When ZnPb2SnS4 (C2/m) is calculated with DFT-LDA (remark: doubtful: it includes the strain energy of another functional's geometry), the formation energy from the elements is -0.54 eV per atom.